Calculated properties

formula  symmetry  system  functional  remark  result
beta-Si₃N₄  P6₃/m, No. 176  carbon–carbon complex (C_N–C_Si), charge +2, C1 but nearly Cs symmetry, local vibrational mode: the highest of 3, shared by the defect's C and C  r²SCAN  -  fractional contribution to the mode's kinetic energy from the defect carbon atom whose nearest nitrogen neighbour is closer 0.61; fraction of the mode's kinetic energy on the defect C atom that is farther from its nearest N 0.21; mode kinetic energy fraction on N at 1.37 Å from the defect C atom (higher value of 2 such neighbors) 0.08; mode kinetic energy fraction on N at 1.37 Å from the defect C atom (lower value of 2 such neighbors) 0.07; inclination to the crystallographic c axis of the motion of whichever defect C is nearer to its closest N 89 degrees
4H-SiC  P6₃mc, No. 186  nitrogen–sulfur complex (N_C–S_C), 4H polytype, charge +1, Cs symmetry, local vibrational mode: the highest of 2, in a phonon gap  r²SCAN  -  proportion of the vibrational mode's kinetic energy localised on the nitrogen of the defect 0.48; squared amplitude of the normalised mass-weighted eigenvector on a Si atom 1.82 Å from the defect N, larger of 2 such values 0.09; fractional contribution of a nearby carbon atom to the kinetic energy of the mode (greater of 2 such contributions) 0.09; lower of the kinetic energy distribution (KED) fractions for the 2 silicon atoms 1.82 Å from the defect's nitrogen 0.08; fractional contribution of a nearby carbon atom to the kinetic energy of the mode (lesser of 2 such contributions) 0.07; vibration angle of the defect's N atom with respect to the c-axis 88 degrees
monoclinic HfO₂  P2₁/c, No. 14  aluminum–hydrogen complex (Al_Hf–Hᵢ), charge -2, C1 symmetry, local vibrational mode: the 3rd highest of 3  r²SCAN  -  proportion of the vibrational mode's kinetic energy localised on the hydrogen of the defect 0.79; fraction of the mode's kinetic energy on one O atom 2.12 Å from the defect H atom 0.06; fraction of the mode's kinetic energy on one O atom 2.33 Å from the defect H atom 0.06
wurtzite GaN  P63mc  N on Ga's site, charge 0, C3v symmetry, local vibrational mode: the highest of 4 found about its light atoms  r²SCAN  the structure may be metastable in r2SCAN; further local modes may be missing; may depend on the cell's size and k-points; may lie within the host's longitudinal optical band  proportion of the vibrational mode's kinetic energy localised on the nitrogen of the defect 0.29; fraction of the mode's kinetic energy on a nearby N atom 0.21; share of the mode's kinetic energy (on an N 1.55 Å from the defect's N, the highest in share of 3 such) 0.15; share of the mode's kinetic energy (on an N 1.55 Å from the defect's N, the 2nd highest in share of 3 such) 0.15; share of the mode's kinetic energy (on an N 1.55 Å from the defect's N, the 3rd highest in share of 3 such) 0.14; vibration angle of the defect's N atom with respect to the c-axis 2 degrees
quartz (SiO₂)  P3₂21, No. 154  sulfur–hydrogen complex (S_O–Hᵢ), charge -1, C1 symmetry, local vibrational mode: the only one, mainly a stretch of Si-H  r²SCAN  -  proportion of the vibrational mode's kinetic energy localised on the hydrogen of the defect 0.97; fractional contribution to the mode kinetic energy from a Si neighbour 1.48 Å away from the H of the defect 0.02; vibration angle of the defect's H atom with respect to the c-axis 69 degrees
diamond cubic Si  Fd-3m  B on Si's site next to a vacancy of Si, charge -1, C3v symmetry, local vibrational mode: the only one, 2-fold degenerate  r²SCAN  the ground state's spin is unsure  proportion of the vibrational mode's kinetic energy localised on the boron of the defect 0.78; kinetic energy fraction of the mode localised on the largest contributor of the 3 Si neighbours at 2.03 Å from the defect B 0.07; 2nd highest kinetic energy distribution (KED) fraction among the 3 silicon atoms 2.03 Å from the defect's boron 0.07; fraction of the mode's kinetic energy on a Si atom 2.03 Å from the defect's B atom (3rd largest fraction among 3 such atoms) 0.07